r2SCAN+D3(BJ)-ATM gives romarchite (tin monoxide) (biaxial ε∥ = +1.5%, (001) plane) (remark: without LO-TO splitting) a highest-frequency Γ mode without LO–TO splitting of 450 cm-1.
PBE predicts that a sheet of platinum diselenide (remark: without LO-TO splitting) has a highest-frequency Γ mode without LO–TO splitting of 223 cm-1.
PBE gives trigonal Al3As2Sb in P3m1 (remark: without LO-TO splitting) a highest-frequency Γ mode without LO–TO splitting of 359 cm-1.
r²SCAN gives cubic perovskite potassium tantalate (biaxial ε∥ = -2%, (001) plane) (remark: without LO-TO splitting) a highest-frequency Γ mode without LO–TO splitting of 602 cm-1. Experimentally, unstrained KTaO3 (cubic perovskite, Pm-3m) has a highest zone-centre phonon of 838 cm⁻¹ (232 K, infrared reflectance).
SevenNet-0 (machine-learned potential) gives orthorhombic SbNbTe4 in Cmmm (remark: doubtful: it relaxed to a cell whose proportions differ from the given one's by over 8%; without LO-TO splitting) a highest-frequency Γ mode without LO–TO splitting of 145 cm-1.
PET-OMat-S (machine-learned potential) gives cubic Laves phase TiCo2 (remark: without LO-TO splitting) a highest-frequency Γ mode without LO–TO splitting of 366 cm-1.
MACE-MPA-0 (machine-learned potential) predicts that trigonal ordered Hg0.5Cd0.5Se in P3m1 (P = 4 GPa) (remark: without LO-TO splitting) has a highest-frequency Γ mode without LO–TO splitting of 183 cm-1.
revPBE+D3 gives rhombohedral ordered GaTe0.5Se0.5 in R3m (uniaxially strained by +2.25% along [1-100]) (remark: without LO-TO splitting) a highest-frequency Γ mode without LO–TO splitting of 289 cm-1.